Computed values

intermetallic ZnIn₂ (Fm-3m, cubic)
functional: PBE+SOC
heat of formation: 0.04 eV/atom

intermetallic ScCuSn (F-43m, cubic)
functional: PBEsol
heat of formation: -0.59 eV/atom

tungsten molybdenum carbide WMoC (P3m1, trigonal)
functional: r2SCAN
heat of formation: -0.05 eV/atom

Pb2MgSe2Te (I4/mmm)
functional: SCAN
remark: doubtful: it includes the strain energy of another functional's geometry
heat of formation: -0.71 eV/atom

intermetallic RuPd₃ (Pm-3m, cubic)
functional: rSCAN
remark: doubtful: it includes the strain energy of another functional's geometry
heat of formation: 0.23 eV/atom

In2NP (P3m1)
functional: PET-OMAD-S (machine-learned potential)
heat of formation: 0.06 eV/atom

ZrSiSe (P4/nmm, tetragonal)
functional: LDA
heat of formation: -1.21 eV/atom

magnesium lead silicide Mg₈Pb₃Si (Pm-3m, cubic)
functional: LDA
heat of formation: -0.12 eV/atom

SnZrSe4 (I-4)
functional: PBEsol
heat of formation: -0.58 eV/atom

Hf₃CN₂ (P-3m1, trigonal)
functional: r2SCAN
heat of formation: -1.69 eV/atom

HfSiC2 (P-4m2)
functional: rSCAN
heat of formation: -0.10 eV/atom

intermetallic Sc₄CuAu₃ (Im-3m, cubic)
functional: PET-MAD-S 1.6 (machine-learned potential)
heat of formation: -0.71 eV/atom

hafnium tantalum niobium nitride HfTaNbN₃ (I4mm, tetragonal)
functional: r2SCAN
heat of formation: -1.36 eV/atom

intermetallic Hf₂Li (I4/mmm, tetragonal)
functional: PBEsol
heat of formation: 0.16 eV/atom

gallium indium phosphide Ga₂InP₃ (P3m1, trigonal)
functional: PBEsol
heat of formation: -0.30 eV/atom

Mg7Zn (P-6m2)
functional: MACE-MPA-0 (machine-learned potential)
heat of formation: 0.00 eV/atom

cubic Laves phase CaPt₂
functional: PET-OMat-S (machine-learned potential)
heat of formation: -0.95 eV/atom

LaIr2Si2 (I4/mmm)
functional: LAK
remark: doubtful: it includes the strain energy of another functional's geometry
heat of formation: -1.11 eV/atom

titanium tantalum tungsten nitride Ti₂TaWN₂ (P4mm, tetragonal)
functional: r2SCAN
heat of formation: -0.62 eV/atom

chalcopyrite-type NaPN₂
functional: PET-MAD-S 1.6 (machine-learned potential)
heat of formation: -0.84 eV/atom

intermetallic InSn₃ (I4/mmm, tetragonal)
functional: PET-OMat-S (machine-learned potential)
heat of formation: 0.03 eV/atom

Mo2AlN (P63/mmc)
functional: PW91
remark: doubtful: it includes the strain energy of another functional's geometry
heat of formation: -0.23 eV/atom

tungsten tantalum carbide WTaC₂ (P3m1, trigonal)
functional: PBEsol
heat of formation: 0.31 eV/atom

intermetallic GaCu (P3m1, trigonal)
functional: PBEsol
heat of formation: 0.04 eV/atom